{"formula": "KPb2PuBr8", "sg": "P2/m", "xc": "r2SCAN+U", "site moments (Pu) [μB]": 4.81}
{"formula": "Ti5NbNi4", "sg": "P4/mmm", "xc": "DFT (r2SCAN)", "states at the Fermi level [per eV per atom]": 0.88}
{"formula": "RhS2Br12", "sg": "R-3m", "xc": "r2SCAN+rVV10", "states at the Fermi level per eV per atom of its element (Rh 4d)": 2.94, "states at the Fermi level per eV per atom of its element (S 3p)": 0.25, "states at the Fermi level per eV per atom of its element (Br 4p)": 0.42}
{"formula": "Cu4AuSb", "sg": "F-43m", "xc": "DFT (r2SCAN)", "states at the Fermi level per eV per atom of its element (Cu 3d)": 0.066, "states at the Fermi level per eV per atom of its element (Au 5d)": 0.065, "states at the Fermi level per eV per atom of its element (Sb 5s)": 0.031, "states at the Fermi level per eV per atom of its element (Sb 5p)": 0.29}
{"formula": "Rb3Sc2PaTe6 (rubidium scandium protactinium telluride)", "sg": "C2/m", "xc": "r2SCAN+rVV10", "states at Fermi level with spin-orbit coupling [per eV per atom]": 0.73}
{"formula": "NaBiCd2F8", "sg": "I4/mmm", "xc": "DFT (r2SCAN)", "mean Bader charge (Na) [e]": 0.91, "mean Bader charge (Bi) [e]": 2.27, "mean Bader charge (Cd) [e]": 1.53, "mean Bader charge (F) [e]": -0.78}
{"formula": "orthorhombic potassium magnesium trichloride", "xc": "DFT (r2SCAN)", "field gradient Vzz (K) [×10²¹ V/m²]": 0.72, "field gradient's asymmetry (K)": 0.74, "quadrupole coupling size (K) [MHz]": 1.04, "highest NQR line (K) [MHz]": 0.568, "field gradient Vzz (Mg) [×10²¹ V/m²]": 0.038, "field gradient's asymmetry (Mg)": 0.50}
{"formula": "intermetallic Cu9GaAl2", "sg": "P4/mmm", "xc": "DFT (r2SCAN)", "interband ε2 (0.5 eV)": 34, "interband ε2 (0.75 eV)": 7.8, "interband ε2 (1 eV)": 3.1, "interband ε2 (1.25 eV)": 1.9, "interband ε2 (1.5 eV)": 1.5, "interband ε2 (2 eV)": 4.3}
{"formula": "Sr2CaUN4 (strontium calcium uranium nitride)", "sg": "P2/m", "xc": "DFT (r2SCAN)", "nearest neighbours (U–N) [Å]": 2.05, "nearest neighbours (Ca–N) [Å]": 2.46, "nearest neighbours (Sr–N) [Å]": 2.57}
{"formula": "ZrTaAlC (zirconium tantalum aluminum carbide)", "sg": "P-3m1", "xc": "DFT (r2SCAN)", "electrons per atom (filled shells, Zr 4d)": 2.9, "band centre from the Fermi level (filled shells, Zr 4d) [eV]": -2.42, "electrons per atom (filled shells, Ta 5d)": 3.9, "band centre from the Fermi level (filled shells, Ta 5d) [eV]": -3.29, "electrons per atom (filled shells, Al 3p)": 2.2, "band centre from the Fermi level (filled shells, Al 3p) [eV]": -2.64}
{"formula": "ScPaTe4 (scandium protactinium telluride)", "sg": "P2/m", "xc": "r2SCAN+rVV10", "band centre from the valence band top (filled shells, Te 5s) [eV]": -10.20, "electrons per atom (filled shells, Te 5p)": 4.3, "band centre from the valence band top (filled shells, Te 5p) [eV]": -1.81}
{"formula": "GaZr5S8 (gallium zirconium sulfide)", "sg": "C2/m", "xc": "DFT (r2SCAN)", "absorption of a small sphere in water (400 to 700 nm) [μm²/μm³]": 14, "absorption of a small sphere in water (700 to 1350 nm) [μm²/μm³]": 14}